formula  space group  case  method  average nearest-neighbor distance ⟨dNN⟩ [Å]  average distance from the Bi site to its 4 nearest neighbors [Å]
InAlAsBi  Pmm2  on the lattice of InAlAsSb  DFT-PBEsol  2.572  2.739